DFT results

When cubic NiZnSi6N6 (Fm-3m) is calculated with PET-OMat-S (machine-learned potential), the bulk modulus is 38 GPa.

We ran r²SCAN+D3(BJ) on Zr2N2BrI (Pmm2) and found that its bulk modulus is 42 GPa.

We ran PET-OMat-S (machine-learned potential) on tetragonal LaPbBi2 (P4/mmm) and found that its bulk modulus is 50 GPa.

We ran SevenNet-l3i5 (machine-learned potential) on tetragonal Ti2Ni2Au (P4/mbm) and found that its bulk modulus is 164 GPa.

We ran r2SCAN on cubic MgV3N (Pm-3m) and found that its bulk modulus is 199 GPa.

When cubic Fe3Mo (Pm-3n) (on the lattice of CrFe3) is calculated with PET-OMat-S (machine-learned potential), the bulk modulus is 235 GPa.

When NbV5 (Cmmm) is calculated with r2SCAN, the bulk modulus is 185 GPa.

We ran PBEsol on tetragonal Rh4NiAl5 (P4/mmm) and found that its bulk modulus is 204 GPa.

When ZnSiO3 (R32) is calculated with PBEsol, the bulk modulus is 231 GPa. In experiments on ZnSiO3 (high-pressure P21/c clinopyroxene), the bulk modulus is 68 GPa (K0 of high-pressure phase).

We ran rVV10 on rhombohedral TiMoS3Se (R3m) and found that its bulk modulus is 51 GPa.

We ran PET-OMat-S (machine-learned potential) on hexagonal TiSe (P-6m2) and found that its bulk modulus is 108 GPa.

We ran r2SCAN on rhombohedral BaCa2Zn2CdSn (R3m) and found that its bulk modulus is 32 GPa.

We ran PET-OMat-S+D3(BJ) (machine-learned potential) on monoclinic NaTlBr2Cl2 (Cm) and found that its bulk modulus is 16 GPa.

We ran r2SCAN on La4BiAs2Te (P2/m) and found that its bulk modulus is 62 GPa.

We ran PET-OMat-S (machine-learned potential) on monoclinic K2CdGeSe3S (P2) and found that its bulk modulus is 20 GPa.

When cubic LiAg3 (Pm-3m) is calculated with r2SCAN, the bulk modulus is 76 GPa.